We ran DFT-r2SCAN on N4WZn3 (I-42m) (-2% (100) biaxial strain) and found that its length of lattice vector c is 8.946 angstrom, its density ρ is 7.551 g/cc, its ⟨dNN⟩ is 1.929 angstrom, its min. N–1NN distance is 1.874 angstrom, its distance from nitrogen to the furthest atom in its first coordination sphere is 2.038 angstrom and its (100) out-of-plane strain is 2.328 %.
When AlCNb3 (Pm-3m) is calculated with DFT-PBEsol, the bulk modulus B0 is 201 GPa.
When AlGaN2 (Cm) is calculated with SevenNet-l3i5 (machine-learned potential), the atomic volume is 11 Å^3/atom.
We ran HSE03 on Zr4GaSnC2 (P-6m2) and found that its density of states within about 0.2 eV of the Fermi energy is 0.271 states/eV per atom.
In experiments on Ni3Al (Pm-3m), the saturation moment per atom is 0.0575 μB (L12). When γ′-Ni3Al (Pm-3m) is calculated with DFT-HSE06, the net magnetic moment μ is 0.3 μB per atom.
We ran MS-B86bl on WTiGeSi3 (P4/mmm) and found that its density of states within about 0.4 eV of the Fermi energy is 0.328 states/eV per atom.
When AlPdRhZn (F-43m) is calculated with PET-OMAD-S (machine-learned potential), the atomic volume is 13 Å^3/atom.
When N2ScY (P3m1) is calculated with r2SCAN+SOC, the effective mass of electrons is 0.22 m₀.
We ran PET-MAD-S 1.6+D3(BJ) (machine-learned potential) on LaAt3 (Cmcm) and found that its atomic volume is 41 Å^3/atom.
When Ag2Zn (I4/mmm) (-1.2% (100) biaxial strain) is calculated with DFT-r2SCAN, the (100) out-of-plane strain is 1.812 %.
We ran MACE-MPA-0 (machine-learned potential) on La3MgO (Pm-3m) and found that its lowest zone-center optical phonon frequency (negative if imaginary) is 47.58 1/cm.
We ran DFT-r2SCAN on MgZnSeS (P1) (-2.4% biaxial strain in the (001) plane) and found that its static dielectric constant is 9.
When Ba2IrO6Pd (Fm-3m) (same cell size and shape as Ba2IrNiO6) is calculated with DFT-PBEsol (remark: doubtful), the lowest zone-center optical phonon frequency (negative if imaginary) is -139.5 1/cm.
When Al2Pt5Sc (I4/mmm) is calculated with DFT-r2SCAN, the E_form is -1.1 eV per atom.
We ran r2SCAN+D3(BJ) on AsBaIZn (R-3m) (remark: without LO-TO splitting) and found that its highest-frequency Γ mode without LO–TO splitting is 209 1/cm.
We ran PET-OMAD-S (machine-learned potential) on MgCu2Zn4 (I4/mmm) (remark: without LO-TO splitting) and found that its highest-frequency Γ mode without LO–TO splitting is 271 1/cm.